DFT results

| compound | case | method | remark | shortest bond length O-Ta [Å] | longest bond length O-Ta [Å] |
|---|---|---|---|---|---|
| amorphous Ta2O5 with 4.7 OH per nm² | surface O atom (bonded to 2 Ta; 1.9 Å below the adsorbate-free surface's top heavy atom) beside the adsorbed product of the step O-H* + TaCl5 → O-TaCl4* + HCl, coverage 0.79 per nm² | r2SCAN+rVV10 | one small patch, and a learned potential made the glass; the surface is metastable, as it has a lower form; the product may have lower forms | 1.88 | 1.97 |